GaAlSb2 in P-4m2, Pd on Ga's site, an ordered alloy / DD-RSH-CAM / d_min(Pd–Sb), q = 0: 2.58 Å / Pd displacement from the ideal lattice site, charge state 0: 0.10 Å / d_min(Pd–Sb), q = -1: 2.57 Å / Pd displacement from the ideal lattice site, charge state -1: 0.01 Å / d_min(Pd–Sb), q = -2: 2.58 Å / Pd displacement from the ideal lattice site, charge state -2: 0.04 Å